Simulation summary

- Mg3Au2In (space group Pmc21), neutral In vacancy, 24-atom cell: DFT-r2SCAN mean density of states in a window of roughly ±0.4 eV centred on EF 0.316 states/eV per atom
- tetragonal barium chromium sulfide (BaCrS2) (space group P4/nmm), Cs_Ba, 1 in 8: PET-OMat-S (machine-learned potential) energy of substitution 1.74 eV
- tetragonal V3Pd2 intermetallic (space group I4/mmm), Vac_Pd⁰, 25-atom cell: DFT-r2SCAN mean density of states in a window of roughly ±0.4 eV centred on EF 0.898 states/eV per atom
- orthorhombic CuPS(010) surface (space group Pnma), 3.5 Å film: r²SCAN+rVV10 CBM depth below vacuum 4.02 eV
- cubic francium mercury fluoride (Fr2HgF6) (space group Fm-3m), V_F⁰, 36-atom cell, from the pure elements: MS-PBEl (remark: doubtful: it includes the strain energy of another functional's geometry) E_form 0.28 eV
- tetragonal MnIn intermetallic (space group P4/mmm): BEEF-vdW atomic volume 18.4 Å³ per atom
- monoclinic magnesium cadmium zinc oxide (Mg3Cd2Zn3O8) (space group Cm), V_Zn⁰ (site 3 of 3), 32-atom cell, from the pure elements: DFT-PBEsol E_form 6.06 eV
- orthorhombic CdSiN2(010) surface (space group Pna21), 13.3 Å film: SCAN+rVV10 VBM depth below vacuum 5.76 eV